Simulation summary

rock-salt niobium monocarbide, substitutional sulfur impurity at the carbon site (S$_{C}$), 1 of 27 replaced; r²SCAN; DOS within ~0.4 eV of E$_{F}$ 0.361 states/eV per atom
SrMo6Se8 (R-3), Cl substituting for Se (3-fold site), 1 in 16; r2SCAN+SOC; DOS within ~0.4 eV of E$_{F}$ 0.358 states/eV per atom
Al$_{2}$Co$_{3}$Nb (P4/mmm), substitutional gallium impurity at the aluminum site (Ga$_{Al}$), 1 of 8 replaced; OFR2; DOS within ~0.4 eV of E$_{F}$ 0.582 states/eV per atom
TiAu2Sn (P4/mmm), neutral Ti-on-Au antisite, 32-atom cell; SOGGA11; DOS within ~0.4 eV of E$_{F}$ 0.731 states/eV per atom
NiZr$_{6}$Cl$_{15}$ (Im$\bar{3}$m), substitutional tellurium impurity at the chlorine site (Te$_{Cl}$) (site 1 of 2), 1 of 30 replaced; BEEF-vdW; DOS within ~0.4 eV of E$_{F}$ 0.319 states/eV per atom
UPtGa (P-62m); DFT-LDA; DOS within ~0.4 eV of E$_{F}$ 1.874 states/eV per atom; spin polarization P close to the Fermi level 63.39 %; largest on-site spin moment 1.671 μ_B
SnGaAu$_{4}$Sb$_{2}$ (I4/mmm), neutral antimony vacancy (V$_{Sb}$), supercell of 32 atoms; GGA-PBEsol; DOS within ~0.4 eV of E$_{F}$ 0.442 states/eV per atom
VMnIrNi (Pmmm), neutral Mn-on-Ir antisite, 32-atom cell; DFT-LDA; DOS within ~0.4 eV of E$_{F}$ 0.854 states/eV per atom; spin polarization P close to the Fermi level -1.77 %; net spin magnetization integrated over the cell 7.128 μ_B; largest on-site spin moment 1.362 μ_B
tungsten (W); r2SCAN+D3(BJ)-ATM+SOC; DOS within ~0.4 eV of E$_{F}$ 0.384 states/eV per atom
α-iron disilicide, substitutional rhenium impurity at the iron site (Re$_{Fe}$), 1 of 8 replaced; DFT-LDA; DOS within ~0.4 eV of E$_{F}$ 0.349 states/eV per atom
Heusler AlCo$_{2}$Ta, substitutional copper impurity at the aluminum site (Cu$_{Al}$), 1 of 8 replaced; GGA-PBEsol; DOS within ~0.4 eV of E$_{F}$ 0.550 states/eV per atom; spin polarization P close to the Fermi level 17.58 %; net spin magnetization integrated over the cell 13.67 μ_B; largest on-site spin moment 0.917 μ_B
Fe2C (Pbcm); HSE; DOS within ~0.4 eV of E$_{F}$ 0.334 states/eV per atom; spin polarization P close to the Fermi level -19.42 %; largest on-site spin moment 2.901 μ_B